Ta2Mo5 (C2/m) by MACE-MPA-0 (machine-learned potential) => formation enthalpy -0.14 eV per atom
rhombohedral In6GaN7 (indium gallium nitride) (R3) by TASK => computed bandgap energy 0.56 eV
diamond cubic Si (Fd-3m) by r²SCAN => strong optical absorption onset E_onset at 10 μm⁻¹ 2.868 eV, optical reflectivity at a wavelength of 589 nm 36.03 %, RI at 589 nm 4.003, imaginary part of the refractive index at 589 nm 0.000, RI at 193 nm 1.001, imaginary part of the refractive index at 193 nm 2.835 [observed: refractive index = 3.4 (diamond, 300 K)]
rhombohedral Li2CaMgCl6 (lithium calcium magnesium chloride) (R3) by vdW-DF => mean atomic volume 23.3 Å³ per atom
trigonal ZrCr2SiC4 (P3m1) by r²SCAN => D_calc 4.884 g cm⁻³, average nearest-neighbour interatomic distance 1.930 Å, unit-cell edge length a 3.286 Å, c 9.869 Å, average distance from the Cr site to its first coordination shell 1.908 Å
orthorhombic BaSnS3 (barium tin sulfide) (Cmcm) by GGA-PBEsol (remark: without LO-TO splitting) => highest Γ-point phonon frequency 311 cm⁻¹
orthorhombic Pb3O4 (lead oxide) (Pbam), (001)-plane biaxial strain: +1%, cell clamped out of plane by HSE12s => computed direct band gap 2.747 eV, harmonic mean of the directional hole effective masses 0.712 m₀
triclinic C9H5N (P-1), P = 1 GPa by r²SCAN+D3(BJ) (remark: without LO-TO splitting) => highest Γ-point phonon frequency 3220 cm⁻¹
trigonal Ni-Cu compound NiCu (P3m1) by MEAM (force field) => mean atomic volume 11.3 Å³ per atom
monoclinic LaZnGe2 (lanthanum zinc germanide) (P21/m) by SevenNet-0 (machine-learned potential) => frequency of the lowest Γ-point optical mode (negative values denote imaginary frequencies) 26.72 cm⁻¹
trigonal HgZn3S4 (mercury zinc sulfide) (P3m1) by GGA-PBEsol => harmonic mean of the directional hole effective masses 0.394 m₀
Yb2Eu2Bi2O (I4/mmm), +3% biaxial strain in the (001) plane by GGA-PBEsol => mean atomic volume 26.8 Å³ per atom